First-principles data

BaPbTaNbO6 [No. 216]
functional: r2SCAN meta-GGA
ρ_calc: 8.745 g/cc
mean nearest-neighbour (NN) spacing: 2.197 Å
cell length a: 8.156 Å
average of the 12 shortest interatomic distances from the Pb site: 2.884 Å

ordered ScTiP0.5Sb0.5 [No. 107]
functional: r2SCAN meta-GGA
ρ_calc: 4.975 g/cc
mean nearest-neighbour (NN) spacing: 2.728 Å
cell length a: 3.887 Å
c-axis lattice parameter: 14.96 Å
average of the 9 shortest interatomic distances from the P site: 2.732 Å

SrSiF [No. 166]
functional: HSE06 hybrid DFT
ρ_calc: 3.702 g/cc
mean nearest-neighbour (NN) spacing: 2.475 Å
cell length a: 3.991 Å
c-axis lattice parameter: 26.29 Å
first-shell ⟨d⟩ at the Si site: 2.462 Å

Rb2AgNbO4 [No. 121]
functional: DFT (PBEsol)
ρ_calc: 4.525 g/cc
mean nearest-neighbour (NN) spacing: 2.126 Å
cell length a: 5.122 Å
c-axis lattice parameter: 12.19 Å
average of the 4 shortest interatomic distances from the Ag site: 2.370 Å